Ga2SeS (Cm), -1% [100] uniaxial strain by PET-OMat-S+D3(BJ) (machine-learned potential) (remark: doubtful: it relaxed to a cell whose proportions differ from the given one's by over 8%) -> E_strained − E_unstrained 0.440 meV/atom, σ (uniaxial, tension positive) -0.609 GPa
SrCo2O3 (Cmmm) by BEEF-vdW -> mean density of states in a window of roughly ±0.2 eV centred on E_F 0.900 states/eV per atom, spin polarization ratio near the Fermi energy -70.89 %
ScNbRu (Pmmm) by r2SCAN -> mean density of states in a window of roughly ±0.4 eV centred on E_F 0.761 states/eV per atom
BiFeO3 (P4mm), [110] axis strained by +2.4%, remaining dimensions unchanged by B3PW91 -> magnetic moment 0.00 μB per atom; vs expt.: BiFeO3 (perovskite): saturation moment per atom = 0.01 μB (in a saturating field, 5 K, weak ferromagnetism of canted antiferromagnet, epitaxial film, SQUID magnetometry)
anti-CdI2-type Ti2O by mBEEF -> mean density of states in a window of roughly ±0.2 eV centred on E_F 0.317 states/eV per atom, average electron speed at the Fermi level 4.291 10⁵ m/s
Sn3GeO8 (C222) by HSE06 -> average electron effective mass 0.26 m_e
Nb4AlC3 (P6_3/mmc) by PBEsol -> V/N 12.7 Å^3/atom
SrAg2IrF8 (P2/m) by SevenNet-l3i5 (machine-learned potential) (remark: doubtful: it relaxed to a cell whose proportions differ from the given one's by over 8%; without LO-TO splitting) -> highest-frequency Γ mode without LO–TO splitting 536 cm^-1
NbSn (I4/mmm) by PBEsol -> V/N 22.0 Å^3/atom
PbI2, ultrathin sheet, in-plane strain: +0.5%, biaxial by PBEsol -> reciprocal of the direction-averaged inverse hole effective mass 1.165 m_e, E_strained − E_unstrained 0.158 meV/atom, average in-plane stress (tensile positive) 0.093 N/m
Ba2YFe3O8 (P4/mmm) by PBEsol -> formation energy per atom -2.23 eV atom⁻¹
MnVSe3 (P21/m), +0.75% biaxial strain in the (001) plane by r2SCAN -> magnetic moment 0.00 μB per atom